compound	space group	method	remark	result
GdCuAs2	No. 129	DFT-r2SCAN	-	density 8.09 g/cm³; energy above competing phases -38 meV/atom; cohesive energy 4.33 eV/atom; states at Fermi level 0.22 per eV per atom
cubic CeO2(111) with a cubic K2O(111) overlayer	-	r2SCAN+rVV10	-	work of separation 0.453 J/m²; shortest distance across 2.77 Å; interface dipole -2.42 eV
P-3m1 Ta2C(0001) on P63/mmc WS2(0001)	-	r2SCAN+rVV10	-	shortest distance across 2.51 Å; interface dipole 0.353 eV
film of cubic AlP(110) on hexagonal PbI2(0001) [4H polytype], fit 2	-	r2SCAN+rVV10 with HSE06 band edges	-	valence offset (film less substrate) 0.503 eV; conduction offset (film less substrate) 0.569 eV
wurtzite-derived orthorhombic zinc tin nitride	No. 33	DFT-HSE06	-	calculated least direct gap 1.34 eV; calculated band gap with spin-orbit coupling 1.34 eV
tetragonal InGaAs2(100) [zincblende (110)] with a tetragonal CuAl2(110) overlayer	-	r2SCAN+rVV10	this method failed a lab check: work of separation	work of separation 1.14 J/m²
IrSi/InP(100)	-	DFT-r2SCAN	-	interface energy 1.18 J/m²
Sr/ZnTe(110)	-	DFT-r2SCAN	-	interface energy -3.81 J/m²
cubic Pt(110) contact to trigonal Si3N4(10-10)	-	r2SCAN+rVV10 with HSE06 band edges	this method failed a lab check: a barrier's change between two metals on one substrate	electron barrier 4.42 eV; hole barrier 1.72 eV
RuAl(110) on SrO(001) (rock salt structure)	-	r2SCAN+rVV10 with HSE06 band edges	-	electron barrier 1.77 eV
tetragonal AgInSe2(101) with a cubic GaN(110) overlayer	-	r2SCAN+rVV10	-	work of separation 0.783 J/m²; shortest distance across 2.15 Å; interface dipole -0.109 eV
Pm-3n Nb3Pt(110) on Pm-3m RuAl(110)	-	r2SCAN+rVV10	-	work of separation 4.91 J/m²; shortest distance across 2.51 Å; contact potential -0.728 eV
cubic Ag(111) contact to rhombohedral NaErS2(0001)	-	r2SCAN+rVV10 with HSE06 band edges	this method failed a lab check: a barrier's change between two metals on one substrate; 4f levels left out	electron barrier 2.31 eV; hole barrier 0.825 eV
Pm-3m LaMg(100) on P-3m1 CaMg2Sb2(0001)	-	r2SCAN+rVV10	this method failed a lab check: work of separation	work of separation 1.32 J/m²
cubic LaBi(100) contact to rhombohedral AlF3(10-14)	-	r2SCAN+rVV10 with HSE06 band edges	this method failed a lab check: a barrier's change between two metals on one substrate	electron barrier 2.24 eV; hole barrier 8.51 eV
tetragonal Hf2Si(001) with a cubic Ta(100) overlayer	-	r2SCAN+rVV10	-	work of separation 4.84 J/m²; shortest distance across 2.61 Å; contact potential -0.835 eV
Rh(111) on Ga2O3(11−20) (corundum structure)	-	r2SCAN+rVV10	-	spacing 1.84 Å
cubic CdTe(110) with a tetragonal NiF2(110) overlayer	-	r2SCAN+rVV10	-	work of separation 0.785 J/m²; shortest distance across 2.32 Å; interface dipole 1.12 eV
hexagonal La(0001) contact to tetragonal CaMoO4(112)	-	r2SCAN+rVV10 with HSE06 band edges	this method failed a lab check: a barrier's change between two metals on one substrate	electron barrier 0.432 eV; hole barrier 4.39 eV
film of amorphous Al0.8Sc0.2O1.29N0.14 on GaN	-	dielectric-dependent PBE0	a learned potential made the glass	calculated insulator gap 6.03 eV
trigonal Ni2In3(0001) with a cubic Pt(111) overlayer	-	r2SCAN+rVV10	-	work of separation 3.17 J/m²; shortest distance across 2.52 Å; contact potential 1.40 eV
Pmmn Ag3Sn(021) on P63/mmc Co(10-10)	-	r2SCAN+rVV10	-	work of separation 2.58 J/m²; shortest distance across 2.54 Å; contact potential -0.386 eV
film of orthorhombic MgGeN2(010) on hexagonal WSe2(0001)	-	r2SCAN+rVV10 with HSE06 band edges	-	valence offset (film less substrate) -1.26 eV; conduction offset (film less substrate) 1.49 eV
film of cubic Gd2O3(110) on orthorhombic GdGaO3(100)	-	r2SCAN+rVV10 with HSE06 band edges	4f levels left out	valence offset (film less substrate) 0.632 eV; conduction offset (film less substrate) 0.201 eV